When a two-dimensional crystal of indium monosulfide (InS) [R3m, No. 160] (4-layer slab) is calculated with PBE+D3(BJ) (remark: doubtful), the electron affinity χ is 4.84 eV.

When the (001) surface of wolframite-type ScTaO4 [P2/c] (5.1 Å film) is calculated with LDA, the electron affinity χ is 4.31 eV.